{"compound": "OH-terminated α-cristobalite SiO₂(101) bearing 4.9 single Si–OH groups per square nanometer", "system": "C atom (in C9H23HfN3; bonded to 2 H, N and C; one of 2 alike) of the adsorbed product of the step O-Hf(NEtMe)3* + H → O-Hf(NEtMe)2(NMeCHMe)* + H2 (earlier: Hf(NEtMe)4 binds at O-H and loses NEtMe as HNEtMe), at a coverage of 0.61/nm²", "method": "PBEsol ΔSCF on r2SCAN+rVV10 geometries", "remark": "not checked against measurements; the product may have lower forms", "C 1s CLS relative to C bonded to 2 H, one N and one C in an isolated Hf(NEtMe)4 molecule [eV]": -0.35}
{"compound": "the reaction cyclo[C(CH2CH3)(O)CCCHCH]* + O* → cyclo[C(CH2CH3)(O)CCCCH]* + OH* on Ru(10-15)", "method": "harmonic transition-state theory on rev-vdW-DF2", "remark": "this method missed its lab check on barriers", "log10 of the forward rate constant in site⁻¹ s⁻¹ at 200 °C and unit coverages": -4.1, "log10 of the forward rate constant in site⁻¹ s⁻¹ at 300 °C and unit coverages": -1.0, "log10 of the forward rate constant in site⁻¹ s⁻¹ at 400 °C and unit coverages": 1.1, "log10 of the site-normalized backward rate constant in s⁻¹ at unit coverages, 300 °C": 2.0}
{"compound": "gaseous MoO2(OEt)⁻", "system": "singlet, anion of: ethoxodioxomolybdenum", "method": "r2SCAN-D4//ωB97X-D3(BJ)", "singlet–triplet electronic energy gap (E_T − E_S) [eV]": 0.17}
{"compound": "Mo (bcc) sigma-5 (310)[001] symmetric tilt boundary containing Ni", "system": "one segregated atom for every 0.78 nm² of boundary", "method": "r2SCAN", "remark": "only its sign was checked against measurements", "change in ideal work of separation per segregant atom, Rice-Wang thermodynamic model, segregant at its most favourable site on either fracture surface (negative if embrittling) [eV]": -0.77, "areal change in separation energy caused by the solute, for the most favorable site on either fracture surface [J m⁻²]": -0.16}
{"compound": "bare (100) face of TiN", "system": "Cl atom (in Cl3Si; bonded to Si, and to Ti of the surface; one of 2 alike) of reacted SiCl4 (split into Cl3Si (on Ti) and Cl (on Ti)), at a coverage of 0.86/nm²", "method": "RPBE ΔSCF on r2SCAN+rVV10 geometries", "remark": "not checked against measurements; other products may be lower", "chemical shift of the chlorine 2p3/2 binding energy relative to chlorine bonded to silicon in SiCl₄ vapour, corrected by adding the work function of the adsorbate-free surface [eV]": -4.27}
{"compound": "an isolated pair of neutral Cu and Nb atoms", "system": "lowest electronic state found", "method": "scalar-relativistic r2SCAN", "highest occupied orbital eigenvalue ε_H at 1.3 Å [eV]": -4.11, "highest occupied orbital eigenvalue ε_H at 1.4 Å [eV]": -4.02, "highest occupied orbital eigenvalue ε_H at 1.5 Å [eV]": -3.85, "highest occupied orbital eigenvalue ε_H at 1.6 Å [eV]": -3.67, "highest occupied orbital eigenvalue ε_H at 1.8 Å [eV]": -3.94, "highest occupied orbital eigenvalue ε_H at 2 Å [eV]": -3.99}
{"compound": "decomposition of surface-bound Al(CH₃CH(CH₃)O)I to adsorbed Al(CH₃CH(CH₃)O) and an adsorbed iodine atom on the aluminum-terminated (110) face of γ-TiAl", "method": "RPBE//rev-vdW-DF2", "remark": "this method puts whole depositions too far uphill", "reaction energy with each species adsorbed separately [eV]": 0.50}
{"compound": "hydroxylated monoclinic HfO2(-111), with 2.3 terminal OH and 2.3 bridging OH per nm²", "system": "reaction O-H* + AlMe2Cl → O-AlMeCl* + CH4 (first ligand exchange), lateral cell size 1.31 nm²", "method": "r2SCAN+rVV10", "remark": "not checked against measurements", "reactant adsorption energy (negative if bound) [eV]": -2.66, "energy of the separated products relative to the separated reactants [eV]": -3.52, "final-state energy with the by-product desorbed, referenced to the isolated reactants (best site found) [eV]": -3.73, "energy of reaction with all products still adsorbed, relative to the isolated reactants [eV]": -3.65, "energy change on desorption of the product molecule (adsorbed → gas) [eV]": 0.12}
{"compound": "the gas-phase dissociative ionization e⁻ + NtBu → (CH3)2CN⁺ (rearranged) + CH3 + 2 e⁻", "system": "parent molecule: tert-butylnitrene", "method": "B2GP-PLYP-D3(BJ)//ωB97X-D3(BJ)", "remark": "not checked against measurements", "thermochemical threshold at 0 K [eV]": 6.80}
{"compound": "reaction CH3NH* → CH3* + NH* on Si/Ti-terminated C54-TiSi2(131) (axes a < b < c)", "method": "rev-vdW-DF2", "remark": "not checked against measurements", "reaction energy with each species adsorbed separately [eV]": -0.89}
{"compound": "shorted metal-ferroelectric-metal structure of Pca2_1 Hf₀.₅Zr₀.₅O₂(111) with Ru(0001) as top and bottom electrodes", "system": "single-domain ordered-alloy slab with 6 cation planes, hexagonal close-packed ruthenium strained to match it, abrupt contacts, P = 0 for cubic fluorite", "method": "PBEsol with a finer k-mesh on r2SCAN+rVV10 geometries", "remark": "the same calculation in r2SCAN+rVV10 missed its lab check; includes any change in the interface's bonding", "Δφ_Bn on switching P from pointing toward the electrode to pointing away from it [eV]": -0.18}
{"compound": "amorphous gallium zinc oxide with an atomic Ga:Zn ratio of 1:1", "system": "O atom (bonded to 2 Ga and 1 Zn at 1.84 to 2.06 Å), defect-free, melt-quenched sample 2", "method": "LAK on r2SCAN geometries", "remark": "such values missed their lab check; a learned potential made the glass", "¹⁷O C_Q [MHz]": -2.87}
{"compound": "anatase TiO₂ supercell of 8 formula units with 2 La and 1 W substituting for Ti", "system": "minimum-energy configuration among those examined, symmetry P1, at zero applied stress", "method": "PBEsol", "remark": "not checked against measurements; the anatase cell is probably only metastable; the anatase cell is partly reconstructed", "lowest optical phonon frequency at q = 0 (24-atom cell, no non-analytic correction) [cm^-1]": 46, "highest optical phonon frequency at q = 0 (24-atom cell, no non-analytical correction) [cm^-1]": 889}
{"compound": "the aqueous equilibrium [La(H2O)9]³⁺ + HPO4²⁻ ⇌ [La(HPO4)(H2O)8]⁺ + H2O", "system": "ligand, in any protonation state: phosphate", "method": "r2SCAN-D4/SMD//B3LYP-D4 with no outer waters", "remark": "the same calculation in ωB97M-V/SMD missed its lab check; the method's mean absolute error on like measurements is 8.8 log units", "decadic logarithm of the complexation constant at 25 °C": 12.7}
{"compound": "gas-phase reaction HfCp2Cl2 + Si(OH)(CH3)(OSiH3)2 → Hf(OSi(CH3)(OSiH3)2)CpCl2 + CpH", "system": "second reactant: a molecular model of a silanol beside a methyl; surface modeled: a low-k organosilicate", "method": "transition-state theory with Eckart tunneling on PW6B95-D3(BJ)//ωB97X-D3(BJ)", "remark": "not checked against measurements", "base-10 logarithm of the limiting high-pressure rate constant k_∞ in cm³ molecule⁻¹ s⁻¹ at 100 °C": -23.9, "base-10 logarithm of the limiting high-pressure rate constant k_∞ in cm³ molecule⁻¹ s⁻¹ at 200 °C": -22.6, "base-10 logarithm of the limiting high-pressure rate constant k_∞ in cm³ molecule⁻¹ s⁻¹ at 300 °C": -21.7, "base-10 logarithm of the limiting high-pressure rate constant k_∞ in cm³ molecule⁻¹ s⁻¹ at 400 °C": -21.1}
{"compound": "(NH₂ + H)/Si(100)-(2×1) (one pair on each dimer, every NH₂ on the same side of the row)", "system": "etch step (*Si)2(*SiH)Si(NH2) + H2O(g) + H2O(g) → (*Si)(*SiH)Si(NH2)(OH) + *SiH + H2O(g) (H2O breaking the Si-Si back bond, with a second H2O as the proton's relay), 1.18 nm² slab model", "method": "r2SCAN+rVV10", "remark": "not checked against measurements", "energy change on co-adsorbing the two unreacted molecules (negative means bound) [eV]": -1.17, "energy of the separated products relative to the separated reactants [eV]": -0.39, "ΔE on going from isolated reactants to isolated products at the preferred site among those tested [eV]": -0.53, "reaction energy ΔE_r (free reactants to adsorbed products, desorption excluded) [eV]": -0.90, "energy required to desorb the volatile reaction product [eV]": 0.51}